Simulation summary

hexagonal LaMg4Cu in No. 189, r2SCAN lattice parameters and atomic positions by LAK + Boltzmann transport with a constant mean free path (remark: the same calculation in r2SCAN missed its lab check; so anisotropic that a polycrystal's value can lie far from the mean) => initial slope dρ_H/dB of the ordinary Hall resistivity for B ∥ a at 295 K (negative if electron-like) 1.67 ×10⁻¹⁰ m³/C, initial slope dρ_H/dB of the ordinary Hall resistivity at 295 K for B ∥ c (negative if electron-like) 6.88 ×10⁻¹⁰ m³/C, directional mean of the ordinary Hall coefficient for ω_cτ ≪ 1 at 295 K (R_H < 0 for electrons) 3.40 ×10⁻¹⁰ m³/C
gas-phase dissociative ionization e⁻ + Ti(NMe2)2(OH)2 → Ti(NMe2)(OH)2 + NMe2⁺ + 2 e⁻ by B2GP-PLYP-D3(BJ)//ωB97X-D3(BJ) (remark: not checked against measurements; a ground state's spin is unsure; the ion is taken intact, though it has a lower isomer) => thermochemical threshold at 0 K 12.05 eV
alpha-Al2O3 in No. 167, chlorine-vacancy pair (Cl_O–V_O), charge 0, spin 1/2, about C1 symmetry, nucleus: Al with 5 O at 1.82 to 2.06 Å, 2.56 Å from the atom with the most spin by r2SCAN on HSE06 geometries => aluminum-27 nuclear quadrupole coupling eQV_zz/h -9.76 MHz, ∫(ρ↑ − ρ↓) dV over the atom's Voronoi cell 0.214 electrons
In-Ga-Zn oxide (amorphous, 2:1:2 metal atomic ratio), In atom (with a share of the trapped electrons; neighbours O at 2.15, 2.15, 2.17 and 2.20 Å; nearest metal Zn at 2.73 Å; 1.88 Å from the defect) at an O vacancy (charge 0; the missing O was bonded to 1 In, 1 Ga and 2 Zn; nearest metals Zn at 1.5 Å, Ga at 1.7 Å, In at 1.9 Å, Zn at 2.6 Å and Zn at 3.6 Å) by r2SCAN meta-GGA (remark: not checked against measurements; a learned potential made the glass; with the core hole its sign may differ) => initial-state chemical shift of the In 1s binding energy from its mean in the defect-free film 0.28 eV, initial-state In 1s core-level shift (CLS) from the same atom's binding energy in the pristine structure 0.43 eV
AlCpI2 adsorbed on Al/Ni-terminated NiAl(110) by rev-vdW-DF2 (remark: some starts fell apart, so it may be short-lived) => d_min(Al–Ni), adsorbate Al to surface Ni 2.30 Å, minimum Al-Al bond length between adsorbate and surface 3.14 Å, d_min(I–Ni), adsorbate I to surface Ni 2.80 Å, d_min(I–Al), adsorbate I to surface Al 2.96 Å, longest carbon-carbon bond length in the adsorbate 1.46 Å, length of the Al–C bond in the adsorbed state 2.06 Å
SiMe3Cl adsorbed on hydroxylated monoclinic HfO2(001), with 7.6 bridging OH per nm², coverage 0.95 per nm², intact by r2SCAN+rVV10 (remark: at best metastable, as a reacted form is lower in r2SCAN+rVV10) => adsorbate charge state from Bader charge analysis (net charge, electron gain negative) 0.02 e, E_vac(after adsorption) − E_vac(before adsorption) -0.73 eV
cubic CoSi2 in No. 225, gallium interstitial (Ga_i) by DFT (PBEsol) (remark: not checked against measurements) => formation energy relative to the most stable Ga site in the extreme Co-rich limit, where a native defect has zero formation energy 1.92 eV, formation energy relative to the most stable Ga site in the extreme Si-rich limit, where a native defect has zero formation energy 1.83 eV, relative formation energy of Ga (most stable site = 0) at chemical potentials midway between the two limits 1.70 eV
HCN_ads on iridium (211) by r2SCAN+rVV10//rev-vdW-DF2 (remark: the same calculation in rev-vdW-DF2 missed its lab check) => adsorption energy E_ads (negative = bound) -2.27 eV, formation energy w.r.t. CH4(g) + NH3(g) + H2(g) 1.32 eV
a-SiO2 with a surface OH coverage of 4.1 per nm², reaction O-H* + HfI4 → O-HfI3* + HI at a full inhibitor layer of trimethoxy(propyl)silane (bound by Si(nPr)(OMe)3 + H* → SiC5H13O2* + CH4O; 2.8 per nm²), surface cell area 1.45 nm² by ωB97M-V//r2SCAN+rVV10 (remark: not checked against measurements; one patch of a glass that a learned potential made; the slab has a lower form) => transition-state energy relative to the separated reactants 0.79 eV, surface reaction barrier starting from the adsorbed state 1.40 eV, TS energy on the inhibited surface relative to that on the uninhibited surface, each at its best site 1.62 eV, reaction energy to the adsorbed products, relative to the separated reactants 0.83 eV, overall energy change of reaction from isolated reactants to isolated products 0.28 eV
single interstitial Mo atom in a-GeO2, charge state +1, averaged over cells by r2SCAN meta-GGA (remark: a learned potential made the glass; charge or spin leaves the guest in some cells) => Bader charge of molybdenum (Mo) at the saddle point of the diffusion hop 2.21 e, total magnetic moment at the transition state of migration 1 Bohr magnetons, shortest interatomic distance to Mo at the migration transition state 1.67 Å, E_strain of the glass (transition state of migration) 12.95 eV
decomposition of adsorbed MoH(CO)3 to adsorbed MoH(CO)2 and adsorbed CO on the Mo(110) surface by optB88-vdW//rev-vdW-DF2 (remark: the same calculation in rev-vdW-DF2 missed its lab check) => E_a from the adsorbed reactant 0.18 eV
gaseous SiOBr⁻, singlet, anion of: bromooxosilicon by ωB97X-D3(BJ) => harmonic frequency 1 of 3 (lowest to highest) 165 cm^-1, harmonic frequency 2 of 3 (lowest to highest) 297 cm^-1, harmonic frequency 3 of 3 (lowest to highest) 1176 cm^-1
(Al, H) co-doped rutile TiO2 (1 Ti-site Al and 1 interstitial H in 8 f.u.), (101) film with in-plane lattice fixed to SnO2, most favorable arrangement found, P1 symmetry, in the ideal rutile frame, one domain, fixed-cell response at 0 K by DFT-LDA (remark: the same calculation in r2SCAN+rVV10 missed its lab check; for one orientation of the dopants; the cell is polar, so this may be a frozen ferroelectric's response; undoped rutile TiO2 comes out much too soft) => directionally averaged static relative permittivity ε_r 80.6, static relative permittivity along the film normal 71.3, static ε_r (E ∥ a) 59.8, b-axis static dielectric constant 62.2, static dielectric constant along c 120
ZnO, manganese-on-zinc substitution (Mn_Zn), charge +1, spin 2, about Cs symmetry, nucleus: Mn with 4 O at 1.88 to 1.94 Å, part of the defect and with the most spin by PBEsol on HSE06 geometries => ∫(ρ↑ − ρ↓) dV over the atom's Voronoi cell 3.576 electrons
chlorine-passivated Si(100)-2×1 surface with a single Cl on every dimer atom, C atom (bonded to H and 2 N) of intact adsorbed imidazole, surface concentration Γ = 0.85 nm⁻² by r2SCAN ΔSCF on r2SCAN+rVV10 geometries (remark: not checked against measurements; a bond of the surface opens) => initial-state part of the C 1s shift (relative to C bonded to H and 2 N in gaseous imidazole) 3.08 eV
Rh(111) with 9.1 F/nm² on the terrace, etch step *RhF + *F → RhF2(g) (the Rh is an adatom, and takes F from the terrace), 0.99 nm² supercell by rev-vdW-DF2//r2SCAN+rVV10 (remark: not checked against measurements; its electronic state is in doubt; r2SCAN+rVV10's magnetism here may be an artefact; the open-shell product is less sure) => energy change on desorption of the gaseous product 2.29 eV, desorption energy of the gaseous product relative to its most stable adsorbed state found 2.52 eV
the aqueous cleavage of the Ge-Ge bond of Ge(OH)3-GeH3 (a cluster model of germanium) by water, 3 further explicit waters, in pure water, associative path by r2SCAN-D4/SMD//B3LYP-D4 (remark: this method missed its lab check; in ωB97M-V/SMD it lies below a neighboring minimum, so is no barrier from that side) => ΔG_TS1 vs. isolated reactants (Ge–O bond making plus 2 H transfers, T = 25 °C) 66.2 kJ mol⁻¹
nitrogen substituting for oxygen in amorphous InGaZnO4 generated with a cooling rate of 270 K/ps, O site originally coordinated by two Ga (1.87, 1.92 Å), one In (2.18 Å) and one Zn (2.22 Å) by HISS (remark: a learned potential made the glass; not checked against measurements, and a related check on crystals missed; a single hole may be bound too weakly; one site in one model; may include the glass's own relaxation) => effective correlation energy U_eff -0.03 eV
clean W(110), reaction [C2H3O2]* + AlMe2(OiPr) → Me* + [C2H3O2]AlMe(OiPr)* (AlMe2(OiPr) = isopropoxodimethylaluminium) at a full inhibitor layer of acetic acid (bound by AcOH → C2H3O2* + ½ H2; 7.4 per nm²), surface cell area 1.48 nm² by optB88-vdW//r2SCAN+rVV10 (remark: not checked against measurements) => reaction energy to the adsorbed products, relative to the separated reactants 0.36 eV
*CH3CH2CHC → *CH3CHCHC + *H on the Al/Sc-terminated Al3Sc(111) facet by harmonic transition-state theory on rev-vdW-DF2 (remark: this method missed its lab check on barriers) => log10(k_1/s⁻¹), forward step, T = 200 °C 7.3, log10(k_1/s⁻¹), forward step, T = 300 °C 8.2, log10(k_1/s⁻¹), forward step, T = 400 °C 8.8, base-10 logarithm of the per-site reverse rate constant in s⁻¹ at 300 °C and unit coverages 9.0
amorphous In-Ga-Zn oxide (In:Ga:Zn = 3:1:1), O atom (bonded to 2 In and 1 Zn; 2.84 Å from the defect) at interstitial H (charge +1; as a hydroxyl; nearest metals Ga at 2.4 Å, Zn at 2.7 Å, Zn at 2.8 Å, Zn at 2.9 Å and Ga at 3.0 Å) by r2SCAN meta-GGA (remark: not checked against measurements; a learned potential made the glass; without the cell's charged background, about 0.2 eV higher per unit of positive charge; with the core hole its sign may differ) => initial-state chemical shift of the O 1s binding energy from its mean in the defect-free film -0.02 eV, initial-state O 1s core-level shift (CLS) from the same atom's binding energy in the pristine structure 0.32 eV
reaction AlH3(g) + e⁻ → AlH2⁺(g) + H(g) + 2e⁻ by ωB97M-V//ωB97X-D3(BJ) (remark: not checked against measurements) => thermochemical threshold at 0 K 10.61 eV
O_C in an amorphous-HfO2 stack with Ti3AlC(001) electrodes on both sides, electrode side of interface 1, 2.0 Å from the interface, 6 Ti neighbours, 7.2×10¹³ /cm² by LAK (remark: one site in one model; only its sign was checked against measurements) => ΔΦ_e, positive for increasing effective work function 0.00 eV
reaction TiI4* + Si* → TiI3* + SiI* on Si-terminated C49-TiSi2(021) (axes a < c < b) by r2SCAN+rVV10//rev-vdW-DF2 (remark: the same calculation in rev-vdW-DF2 missed its lab check; the surface itself rearranges) => activation energy E_a (reference: reactants adsorbed separately) 0.42 eV
reaction SiH2(OH)-SiH2OH + F⁻ (Si-Si cleavage, aqueous, Si cluster model), 3 added explicit waters, c(etchant) = 1 mol/L, along the associative path by PBE0-D3(BJ)/SMD//B3LYP-D4 (remark: this method missed its lab check; in ωB97M-V/SMD it lies below a neighboring minimum, so is no barrier from that side) => G(TS3, H transfer) − G(isolated reactants) at 25 °C 53.2 kJ mol⁻¹
InAs:C (F-43m, [C] = 1.1×10²¹ cm⁻³, 6.25% of the As sublattice), periodic dopants (q = 0), undoped r2SCAN+rVV10 cell by r2SCAN meta-GGA (remark: not checked against measurements) => SOC-induced change in E_VBM − E_F (undoped host, rigid-band approximation, same hole concentration) 0.102 eV
gas-phase dissociative ionization e⁻ + dmp → CH2NMe2 + C2H4⁺ + 2 e⁻, parent molecule: 3-dimethylaminopropyl radical by r2SCAN-D4//ωB97X-D3(BJ) (remark: not checked against measurements) => thermochemical threshold at 0 K 10.85 eV
T-phase (P42/nmc) ZrO2 (100) film with 8 layers of metal ions and vacuum on both sides, Miller indices referred to a 3.6 × 3.6 × 5.2 Å cell, under -3% biaxial strain, clean surfaces by one-shot HSE06 on r2SCAN+rVV10 orbitals and geometries (remark: not checked against measurements; the film left that phase as it relaxed, and what it became depends on the search) => surface excess energy per unit area, averaged over both sides and referenced to the equally strained crystal 1.120 J/m^2, E − E_bulk(monoclinic P21/c, unstrained) 460.0 meV per cation
saddle point for the gas-phase VOCl3 + Zn(C2H5)2 → VO(C2H5)Cl2 + Zn(C2H5)Cl ligand-exchange reaction, singlet-state reaction by ωB97X-D3(BJ) => imag. freq. (abs. value) 109 cm^-1, additional inter-reactant V–Zn bond distance 2.93 Å, Mayer bond index of the additional V–Zn bond joining the two reactants 0.13, Hirshfeld partial charge summed over the first reactant's atoms -0.04 e
ZnO (hexagonal, P63mc) with 2.78% Zr occupancy on the Zn site (1.2×10²¹ cm⁻³), periodically doped with neutral impurities, r2SCAN cell parameters from before doping, excluding SOC by HSE06 on r2SCAN geometries (remark: not checked against measurements) => Ω_cell × rms electron–dopant matrix element M_kk′ for k and k′ 0.60 Å⁻¹ apart at 1.05 eV from the band edge 33 eV Å³
hexagonal LuRh3B2 in No. 191 by r2SCAN meta-GGA => unit cell dimension a 5.355 Å, cell length c 3.107 Å
gas-phase ligand exchange Ti(N(CH3)2)3Cp + BH3 → TiH(N(CH3)2)2Cp + BH2N(CH3)2 by transition-state theory with Eckart tunneling on ωB97M-V//ωB97X-D3(BJ) (remark: not checked against measurements; in ωB97M-V at 300 °C it's limited by collisions, so only an upper bound; overstated, as the saddle lies below the reactants) => log10(k_∞/cm³ molecule⁻¹ s⁻¹) at 100 °C -9.2, log10(k_∞/cm³ molecule⁻¹ s⁻¹) at 200 °C -9.2, log10(k_∞/cm³ molecule⁻¹ s⁻¹) at 300 °C -9.1, log10(k_∞/cm³ molecule⁻¹ s⁻¹) at 400 °C -9.1